Simulation summary

At the r2SCAN+SOC level, holes in CsSn2Cl5 (space group I4/mcm) shows a Seebeck coefficient at 900 K and a carrier concentration of 1e+18 cm⁻³ of 784 μV/K, a Seebeck coefficient at 900 K and a carrier concentration of 1e+19 cm⁻³ of 586 μV/K, a Seebeck coefficient at 900 K and a carrier concentration of 1e+20 cm⁻³ of 387 μV/K and a Seebeck coefficient at 900 K and a carrier concentration of 1e+21 cm⁻³ of 188 μV/K.
At the HSE06+SOC level, CB electrons in CaAgVO4 (space group Pnma, No. 62) shows a Seebeck coefficient at 900 K and a carrier concentration of 1e+18 cm⁻³ of -729 μV/K, a Seebeck coefficient at 900 K and a carrier concentration of 1e+19 cm⁻³ of -531 μV/K, a Seebeck coefficient at 900 K and a carrier concentration of 1e+20 cm⁻³ of -334 μV/K and a Seebeck coefficient at 900 K and a carrier concentration of 1e+21 cm⁻³ of -150 μV/K.